Computed values

Ga₄B₂Sb₃P₃ (space group P1, triclinic) by r2SCAN (remark: doubtful: it includes the strain energy of another functional's geometry) => ΔH_mix relative to Ga₂BP₃ (Cc) and Ga₂BSb₃ (Cc) 97.91 meV atom⁻¹